[r2SCAN] molybdenite (molybdenum(IV) sulfide) in No. 194, O_S–F_S pair, 2H structure, lattice parameters fixed at measured values, net charge -1 (remark: such values missed their lab check, which had only other elements): Mo 3d core-electron binding energy shift ΔCEBE referenced to defect-free bulk (initial-state model, mean of 2 atoms at a distance of 1.7 Å from the defect centre) = -0.05 eV, ΔE_B(Mo 3d) w.r.t. perfect bulk (initial-state approx., 1 atom, 2.1 Å from defect center) = -0.94 eV, S 2p core-electron binding energy shift ΔCEBE referenced to defect-free bulk (initial-state model, mean of 2 atoms at a distance of 3.3 Å from the defect centre) = -0.28 eV, S 2p core-electron binding energy shift ΔCEBE referenced to defect-free bulk (initial-state model, mean of 2 atoms at a distance of 3.4 Å from the defect centre) = -0.38 eV, mean S 2p BE shift vs. defect-free bulk in the initial-state approximation (2 atoms 3.5 Å from the defect centre, lower-valued of 2 groups at this distance) = -0.46 eV, initial-state ΔE_B(S 2p) w.r.t. perfect crystal (avg. of 2 atoms at r = 3.5 Å from defect center, higher-valued of 2 site types at this r) = -0.28 eV